{"compound": "IrPt2", "space_group": "Immm", "system": "+2% biaxial strain in the (001) plane", "method": "DFT (PBE)", "mean atomic volume [Å³ per atom]": 15.6}
{"compound": "Fe2MnNi6Pd3", "space_group": "Pmm2", "method": "r2SCAN meta-GGA", "formation energy from the elements [eV per atom]": -0.15}